Simulation summary

Q: What does SevenNet-l3i5 (machine-learned potential) give for high tridymite (silicon dioxide) (shear strain of +2.25% between the [11-20] and [0001] directions)?
A: The energy difference ΔE with respect to the unstrained lattice is 1.239 meV/atom and the tangential stress is 1.022 GPa.

Task: estimate the DFT-r2SCAN result for Na₂HgSnS₂Te₂ (Fmm2) (under uniaxial strain of +1.5% in the [001] direction, other dimensions fixed).
Answer: energy difference ΔE with respect to the unstrained lattice 0.810 meV/atom and applied uniaxial stress (σ > 0 for tension) 0.552 GPa